Computed values

According to r2SCAN+rVV10, a Cu(111) coating on Ti-terminated Ti3SiC2(0001) has a work of separation of 4.19 J/m², a work of adhesion (at most twice the metal's surface energy) of 3.71 J/m², a contact angle of 0 degrees and a spacing of 2.30 Å. According to r2SCAN+rVV10, Cmcm BaPdS2(110) on I-42d CuGaSe2(101) has a work of separation of 0.57 J/m², a shortest distance across of 2.20 Å and an interface dipole of -1.30 eV.